Computed values

At the mBJ level, orthorhombic SrPbHfTiO₆ (Pmmm) shows a directional harmonic mean hole mass ⟨1/mh*⟩⁻¹ of 0.608 m0. According to SCAN, Ti2TaWN4 (P3m1) (-1.5% biaxial strain in the (0001) plane) has an electronic density of states near the Fermi level (within about 0.2 eV) of 0.378 states/eV per atom. According to LDA+U, rutile VO₂ (AFM, alternating (001) planes) has a calculated electronic band gap of 0.00 eV. In the lab, VO2 (monoclinic) shows a band gap of 0.6 eV (semiconducting phase, approximate value). At the PBEsol level, hexagonal MoReS₄ (P6̄m2) shows a total magnetic moment per atom of 0.07 μ_B/atom.